## Mo(110) (clean surface), surface Mo atom (bonded to 10 Mo, and to C of the adsorbate; level with the adsorbate-free surface's top heavy atom; one of 2 alike) beside intact adsorbed aniline, at a coverage of 0.89/nm²
RPBE ΔSCF on r2SCAN+rVV10 geometries results
remark: its lab check passed, but had no case like this
Mo 3d5/2 core-electron binding energy (CEBE) from E<sub>F</sub> on a scale anchored to one measured line: 227.68 eV
XPS chemical shift of Mo 3d5/2 from the substrate component: -0.21 eV